Task: estimate the transition-state theory on ωB97M-V//r2SCAN+rVV10 result for the etch step (*Si)2(*SiF)GeF + HF(g) → (*Si)2GeF2 + *SiHF (HF breaking the Ge-Si dimer bond; Ge in place of the reacting Si atom) on F-terminated Si(100)-(2×1), one F per dimer atom (1.18 nm^2 surface supercell) (remark: r2SCAN+rVV10 missed its lab check on barriers).
Answer: log10(k/s⁻¹) from the adsorbed state at 25 °C -18.0, log10(k/s⁻¹) from the adsorbed state at 250 °C -4.7 and log10(k/s⁻¹) from the adsorbed state at 600 °C 2.4